First-principles data

When a zinc–bismuth defect pair (Zn_Si–Bi_Si) in diamond cubic elemental silicon (charge 0, spin 1/2, about Cs symmetry, nucleus: Si with 3 Si at 2.33 to 2.35 Å and 1 Bi at 2.63 Å, 6.25 Å from the atom with the most spin) is calculated with DD-PBE0 on HSE06 geometries (remark: probably depends on the cell's size), the local spin population from Voronoi analysis is 0.023 electrons. We ran DD-PBE0 on HSE06 geometries on an indium–indium defect pair (In_Hf–In_Hf) in monoclinic hafnium dioxide (charge -1, spin 1/2, about C1 symmetry, nucleus: Hf with 7 O at 2.04 to 2.22 Å, 2.12 Å from the atom with the most spin) (remark: this charge is never the stable one) and found that its local spin population from Voronoi analysis is -0.013 electrons. We ran DFT-HSE06 on a vacancy–silicon defect pair (V_O–Si_Hf) in HfZrO4 (hafnium zirconate) (Pc) (polar orthorhombic phase, Hf and Zr in alternate (001) planes, charge +1, spin 1/2, on the O site with 2 Hf and 2 Zr at a mean 2.19 Å, about C1 symmetry, nucleus: Zr with 6 O at 2.06 to 2.27 Å, 3.4 Å from the atom with the most spin) (remark: this charge is never the stable one) and found that its local spin population from Voronoi analysis is 0.167 electrons, its atomic s spin population ρs (PAW sphere) is 0.010 electrons, its l = 1 component of the spin population in the atom's PAW sphere is 0.004 electrons, its d-projected spin magnetization within the atom's PAW sphere is 0.076 electrons and its f component of the site's PAW-sphere spin magnetisation is 0.001 electrons. When a scandium-on-silicon substitution in 4H-carborundum (4H polytype, charge 0, spin 1/2, on the quasi-cubic site of Si, about Cs symmetry, nucleus: C with 3 Si at 1.83 to 1.84 Å and 1 Sc at 2.11 Å, 3.57 Å from the atom with the most spin, mean of 2 alike) is calculated with r2SCAN on HSE06 geometries, the local spin population from Voronoi analysis is 0.044 electrons. When an osmium-on-gallium substitution in zinc-blende gallium monophosphide (F-43m) (charge 0, spin 1/2, about C3v symmetry, nucleus: P with 4 Ga at 2.36 Å, 5.88 Å from the atom with the most spin, mean of 3 alike) is calculated with PBEsol on HSE06 geometries, the local spin population from Voronoi analysis is 0.013 electrons. We ran r2SCAN on HSE06 geometries on a hydrogen–yttrium defect pair (H_i–Y_Hf) in hafnon (hafnium(IV) silicate) (charge +1, spin 1/2, about C1 symmetry, nucleus: Si with 4 O at 1.60 to 1.68 Å, 1.68 Å from the atom with the most spin) and found that its local spin population from Voronoi analysis is -0.010 electrons. When Cu on Ge's site in diamond-cubic Ge (Fd-3m) (at the measured lattice, charge -2, spin 1/2, about Cs symmetry, nucleus: Ge with 4 Ge at 2.44 to 2.46 Å, 6.0 Å from the atom with the most spin) is calculated with PBEsol on HSE06 geometries (remark: probably depends on the cell's size; sensitive to the k-mesh), the local spin population from Voronoi analysis is 0.016 electrons. We ran DFT-HSE06 on N on As's site next to Si on Ga's site in zinc-blende GaAs (F-43m) (charge 0, spin 1/2, about Cs symmetry, nucleus: Ga with 4 As at 2.45 to 2.48 Å, 6.7 Å from the atom with the most spin, mean of 2 alike) (remark: this charge is never the stable one; probably depends on the cell's size) and found that its local spin population from Voronoi analysis is 0.012 electrons, its atomic s spin population ρs (PAW sphere) is 0.006 electrons, its l = 1 component of the spin population in the atom's PAW sphere is 0.004 electrons and its d-projected spin magnetization within the atom's PAW sphere is 0.001 electrons.